Compound & Symmetry & System & Theory & Remark & Result \\
\hline
Mg4Zn3O7 & I4/mmm & Ag substituting for Zn (site 2 of 2), 6.67% Ag & DFT (LDA) & doubtful: the moment doesn't fit the electron count, so bands are partly filled on this k-mesh & calculated max. energy gap near E$_F$ 1.200 eV; calculated HOMO-LUMO gap 0.000 eV \\
In2AlBP4 & Amm2 & Zn substituting for Al, 1 in 4 & WC & - & calculated max. energy gap near E$_F$ 0.236 eV; calculated HOMO-LUMO gap 0.000 eV \\
AgCuGa$_4$ & P4/mmm, tetragonal & - & MACE-MPA-0 (machine-learned potential) & - & B$_0$ 61 GPa \\
Ti5NiGa4 & P4/mmm & (110) surface, 7.8 Å film & DFT (LDA) & - & calculated band gap 0.0 eV \\
Mg$_2$Cd$_4$S$_3$Se$_3$ & P3m1, trigonal & neutral vacancy on the Se sublattice (next to 3 Cd and 1 Mg), supercell of 48 atoms & DFT-HSE06 & - & calculated max. energy gap near E$_F$ 1.676 eV; calculated HOMO-LUMO gap 1.676 eV \\
Au2Ag & I4/mmm & neutral Ag vacancy, 27-atom cell & optPBE-vdW & - & D(E) averaged from about 0.4 eV below to about 0.4 eV above E$_F$ 0.264 states/eV per atom \\
BaScAuSe$_3$(0 1 0) surface & P2$_1$/m, monoclinic & 10.2 Å slab & DFT-HSE06 & - & CBM depth below vacuum 3.6 eV \\
CaCu$_2$As$_2$ & Cmme, orthorhombic & Co on the Cu site (5-fold site), on 1 of 12 sublattice sites & DFT-r2SCAN & - & substitutional energy -0.1 eV \\
Cu$_2$HfSe$_3$ & P2$_1$/m, monoclinic & 2D slab, 2 monolayers & rVV10 & - & cleavage energy E$_{cl}$ 0.4 J m⁻² \\
ZrSn$_3$S$_5$Te$_3$ & P3m1, trigonal & I on the S site (site 1 of 5), on 1 of 15 sublattice sites & DFT (LDA) & doubtful: it includes the strain energy of another functional's geometry & substitutional energy 0.0 eV \\
Ca$_2$RhNi$_3$Sb$_4$ & P$\bar{4}$m2, tetragonal & neutral Sb antisite on the Ca site, vs. pure elements, 30 atoms/cell & DFT-r2SCAN & - & formation energy E$_f$ 2.6 eV \\
ScHfMo4 & F-43m & neutral Mo-on-Hf antisite, 24-atom cell & r2SCAN-L & - & D(E) averaged from about 0.4 eV below to about 0.4 eV above E$_F$ 0.717 states/eV per atom \\